orthorhombic MgPd5 (space group Cmmm); DFT-LDA; density of states within about 0.2 eV of the Fermi energy 1.004 states/eV per atom
tetragonal TaTi3Ge2 (space group I4mm); vdW-DF3-opt2; density of states within about 0.2 eV of the Fermi energy 0.748 states/eV per atom
orthorhombic V4CN3 (space group Pmm2); PBEsol+SOC; density of states within about 0.2 eV of the Fermi energy 0.592 states/eV per atom
tetragonal Ag3TiAl4 (space group P4/mmm); TM; density of states within about 0.2 eV of the Fermi energy 0.419 states/eV per atom